DFT results

compound, space group, system, method, result
MnGaGe, P4/nmm, (001) surface, r2SCAN, work function 4.8 eV
BiAlMg14 (10-10) surface, #187, -, r2SCAN, surface energy σ 0.6 J/m2